DFT results

HfTaNi4Si4 (Cmmm) was studied in LDA (remark: doubtful: it includes the strain energy of another functional's geometry), where its alloy formation enthalpy from the I4/mmm parent compounds HfNi₂Si₂ and TaNi₂Si₂ equals 5.216 meV per atom.